formula, symmetry, case, method, remark, result
Au3Cu5, Cmmm, "+2.4% biaxial strain in the (001) plane, other dimensions held", r2SCAN meta-GGA, -, mean distance to the nearest neighbour 2.681 Å; shortest distance from Cu to its first shell of neighbours 2.662 Å; longest distance from Cu to its first shell of neighbours 2.843 Å
Li2HfCl6, R-3, -3% uniaxial strain along [11-20], PET-OMat-S+D3(BJ) (machine-learned potential), without LO-TO splitting, highest zone-center phonon 341 cm-1